Simulation summary

According to PBE, rhombohedral HfTaV₄ (#166) (-3% biaxial strain parallel to (112̄0)) has an energy relative to the unstrained cell of 10.21 meV/atom and a mean in-plane stress, positive in tension of -4.559 GPa. According to MACE-MPA-0+D3(BJ) (machine-learned potential), Cd3S3O10 (P21) has a shear modulus (Hill average) of 16.08 GPa, a Young's modulus (Hill average) of 43.75 GPa, a Poisson's ratio (Hill average) of 0.361, a longitudinal speed of sound in a polycrystal of 4.043 km/s, a transverse speed of sound in a polycrystal of 1.888 km/s and an elastic Debye temperature of 264.8 K. According to PBE, orthorhombic SnGeO₄ (#65) has a volume of 11.1 Å³/atom. At the PBEsol level, ZrVAl6 (P4/mmm) shows a net moment of 0.20 μB/atom. According to PBE, Mn3Fe4Co (C2/m) (+2% uniaxial strain along [100]) has a density of states within about 0.2 eV of the Fermi level of 0.978 states/eV per atom, a spin polarisation near the Fermi level of 48.46 % and a largest spin moment on one atom of 2.367 μB. At the MACE-MPA-0 (machine-learned potential) level, monoclinic Mg₄CdPdAs₄ (#6) shows a lowest optical phonon at the zone centre (negative if imaginary) of 36.65 cm⁻¹. According to optB88-vdW, CrVPt2Cd2 (Cm) has a net moment of 0.00 μB/atom. According to PBEsol, cubic Ca₃NbO₄ (#221) has an energy of formation of -2.55 eV/atom. At the LDA level, ZnZrI6 (R3) (+4.5% shear strain between [11-20] and [1-100]) (remark: doubtful) shows a mean electron mass of 0.55 m_e. According to HSEsol, a sheet of GeTe has a calculated smallest direct gap of 0.985 eV. According to GFN1-xTB (tight binding), zinc-blende InP (F-43m) (-0.75% uniaxial strain along [110]) has an energy relative to the unstrained cell of 0.330 meV/atom and a uniaxial stress, positive in tension of -0.542 GPa. At the r²SCAN level, ScInAl2N4 (P3m1) shows a volume of 12.7 Å³/atom. At the PBEsol level, monoclinic TaVO₅ (#10) shows an energy of formation of -2.53 eV/atom. At the CHGNet 0.3.0 (machine-learned potential) level, rhombohedral AgSbHf₂O₆ (#146) shows a volume of 15.2 Å³/atom. At the PBEsol level, hexagonal manganese arsenide (#194) shows a density of 7.238 g/cm³, a mean distance to the nearest neighbour of 2.465 Å, a lattice constant a of 3.582 Å, a lattice constant c of 5.362 Å and a mean distance from the Mn site to its 8 nearest neighbours of 2.519 Å. In the lab, it shows a density of 6.18 g/cm³ and a = 3.72, c = 5.71 Å (NiAs type (B8)). According to HSE06, β-NaS (P63/mmc) has a calculated smallest direct gap of 2.368 eV. At the PBE level, tetragonal CaSrSn₂O₆ (#123) shows a shear modulus (Hill average) of 83.14 GPa, a Young's modulus (Hill average) of 209.4 GPa, an elastic constant C11 of 281.3 GPa, an elastic constant C12 of 77.91 GPa and an elastic constant C13 of 75.63 GPa. At the HSE06 level, tetragonal CsRbCl₂ (#123) (+2% biaxial strain parallel to (001)) shows a calculated smallest direct gap of 5.936 eV. At the MS2 level, tetragonal MoRu (#123) (constrained to the NbRu lattice) shows a density of states within about 0.2 eV of the Fermi level of 1.674 states/eV per atom and a mean Fermi velocity of 3.863 10⁵ m/s. According to r2SCAN+rVV10, hexagonal AgCuAl₂ (#187) (+1% biaxial strain parallel to (101̄0)) has a density of states within about 0.2 eV of the Fermi level of 0.220 states/eV per atom, an energy relative to the unstrained cell of 2.098 meV/atom and a mean in-plane stress, positive in tension of 2.193 GPa. According to LDA, alpha-tin has a bulk modulus of 46 GPa. Measurements on it find a bulk modulus of 42.5 GPa (semiconducting form). According to TPSS, hexagonal manganese antimonide (#194) (at 7.5 GPa) has a density of states within about 0.2 eV of the Fermi level of 1.052 states/eV per atom, a mean Fermi velocity of 2.601 10⁵ m/s, a spin polarisation near the Fermi level of -56.09 % and a largest spin moment on one atom of 2.332 μB. Measurements on MnSb (NiAs type, P63/mmc) at ambient pressure find an ordered moment of 3.3 μB (powder, for Mn, 293 K, magnetic form factor extrapolated to zero scattering vector, neutron diffraction). At the WC level, monoclinic BiSbSe₃ (#9) (remark: without LO-TO splitting) shows a top optical phonon of 186 cm-1. At the PBE level, CuScCl4 (Cmmm) (at 6 GPa) shows a calculated band gap of 0.73 eV.